Simulation summary

Crystal & System & Method & Remark & Electron affinity [eV] \\
\hline
AsNbSe$_{4}$ & 2D form & r²SCAN & doubtful & 5.29 \\
ScCl$_{3}$ (scandium chloride) & 2D form & WC & - & 4.17 \\
GeSc$_{2}$Se$_{4}$ & 2D form, +1.5% biaxial strain in its plane & vdW-DF-C09 & doubtful & 4.94 \\
GeS (germanium monosulfide) & 2D form, +0.75% uniaxial strain along a shortest lattice vector & GGA-PBE & - & 3.32 \\
GeSb$_{2}$SeTe$_{3}$ & 2D form, +3.6% uniaxial strain in its plane, at right angles to a shortest lattice vector & PBE0@PBE & doubtful & 4.97 \\
GeO$_{2}$ (germanium dioxide) & 2D form & HSE & - & 4.97 \\
ScInTe$_{3}$ & 2D form & RPBE & doubtful & 3.75 \\
In$_{3}$GaSe$_{3}$S & 2D form, +1.2% biaxial strain in its plane & HSE06@PBE & doubtful & 4.33 \\
BiIn$_{2}$SbTe$_{6}$ & 2D form & GGA-PBE & doubtful & 5.09 \\
ZrNCl (zirconium nitride chloride) & 2D form & PW91 & - & 4.74 \\
SnO (tin monoxide) & 2D form & r²SCAN & - & 2.83 \\
MoSe$_{2}$ (molybdenum diselenide) & 2D form & GGA-PBEsol & - & 3.78 \\
WS2 & sheet, on the lattice of WSe2 & optB88-vdW & - & 4.85 \\
HfZrSn$_{4}$S$_{12}$ & 2D form, +2% uniaxial strain along a shortest lattice vector & LAK & - & 5.51 \\
Hf2ZrTiN4Br4 & sheet & GGA-PBE & doubtful & 4.99 \\
Sb$_{2}$Se$_{2}$Te & 2D form & GGA-PBE & - & 4.78 \\
SnSSe & 2D form, +1.5% uniaxial strain in its plane, at right angles to a shortest lattice vector & PBEsol+D3(BJ) & doubtful & 5.58 \\
Sc$_{2}$Te$_{3}$ (scandium(III) telluride) & 2D form, +2% uniaxial strain along a shortest lattice vector & GGA-PBE & - & 4.72 \\
ZrTiSnSe$_{6}$ & 2D form, +2.4% biaxial strain in its plane & HSE & - & 5.32 \\
Hf$_{3}$S$_{5}$Se & 2D form & HSE & - & 4.85 \\
As$_{2}$Se$_{3}$ (arsenic triselenide) & 2D form, +2.4% uniaxial strain along a shortest lattice vector, other dimensions held & HSE06+D3(BJ) & - & 4.44 \\
W$_{2}$MoS$_{4}$Se$_{2}$ & 2D form, +2% biaxial strain in its plane & HSE06@PBE & doubtful & 3.97 \\
CdBr2 & sheet, +0.75% biaxial strain in its plane & r²SCAN & - & 3.73 \\
HgNbSeS$_{2}$ & 2D form & GGA-PBE & - & 4.59 \\